Calculations on substitutional technetium (Tc_Si) in diamond cubic elemental silicon in Fd-3m, no. 227 (charge 0, spin 1/2, about D2d symmetry, nucleus: Si with 4 Si at 2.35 to 2.36 Å, 3.87 Å from the atom with the most spin, mean of 8 alike) with r²SCAN on HSE06 geometries (remark: the isotropic part lacks core polarization) yield an A_iso(²⁹Si) of -2.06 MHz and an A_dip(²⁹Si) (A∥ = A_iso + 2A_dip) of -0.84 MHz.
With PBEsol on HSE06 geometries, we obtain for a nitrogen–oxygen defect pair (N_i–O_i) in 4H-carborundum (4H polytype, charge +2, spin 1/2, about Cs symmetry, nucleus: Si with 1 N at 1.68 Å, 1 O at 1.74 Å and 2 C at 1.77 Å, 1.68 Å from the atom with the most spin) (remark: the isotropic part lacks core polarization) an A_iso(²⁹Si) of 11.9 MHz and an A_dip(²⁹Si) (A∥ = A_iso + 2A_dip) of -0.29 MHz.